| formula | symmetry | case | functional | result | experiment |
|---|---|---|---|---|---|
| Ba2VSe4 (barium vanadium selenide) | P21/m | (10-1) slab, slab: large | the study of adsorption in HSE06 (starting from r²SCAN+rVV10's structures) | HSE06 ΔE_ads(H) 0.26 eV | - |
| C-type yttrium sesquioxide | - | - | r2SCAN meta-GGA | formation energy from the elements -3.9 eV/atom | formation enthalpy = -455.4 kcal/mol, or -3.95 eV/atom (cubic, 298 K) |
| Pd5Ge3 (palladium germanide) | C2/c | (33-1) slab | r2SCAN meta-GGA | E_surf 1.1 J/m² | - |
| Ti5Ge4 (titanium germanide) | P63/mcm | compare: structure | BEEF-vdW against the same structure relaxed again | BEEF-vdW energy difference, this structure minus the lower one in its trial report 8 meV/atom | - |